DFT results

## monoclinic ORa2Rb2S2 [#8]
DFT (PBEsol) results
incompressibility: 16 GPa

## LaPtNiSi [R3m]
DFT (PBEsol) results
incompressibility: 116 GPa

## Si4GeSn3 [Cm]
DFT (PBEsol) results
incompressibility: 65 GPa

## monoclinic Cs2GaScTe4 [#5]
DFT (PBEsol) results
incompressibility: 12 GPa

## triclinic AlCr8In [#2]
hybrid DFT (HSE06) results
remark: not the ground state; doubtful
incompressibility: 224 GPa

## orthorhombic GaPt6Zn [#65]
DFT (PBEsol) results
incompressibility: 241 GPa

## tetragonal Mn2NiSi [#123]
PET-OMat-S (machine-learned potential) results
incompressibility: 161 GPa

## monoclinic Ag4Br2ClH [#10]
SevenNet-0 (machine-learned potential) results
incompressibility: 44 GPa

## tetragonal GeLa2Y [#123]
PET-OMAD-S (machine-learned potential) results
incompressibility: 48 GPa

## Ta2TiAl9 [Fmmm]
DFT (PBEsol) results
incompressibility: 130 GPa

## cubic AuBrCs2 [#225]
DFT (PBEsol) results
incompressibility: 15 GPa

## Si3GeS4Se4 [P1]
DFT (PBEsol) results
incompressibility: 23 GPa